Computed values

Crystal; Symmetry; Case; Functional; Calculated bandgap [eV]; lab value
R8 silicon; R-3; (10-11) facet, 19.6 Å film, hydrogen-capped; HSEsol; 0.4; bulk Si (phase not stated): band gap = 1.12 eV (near room temperature)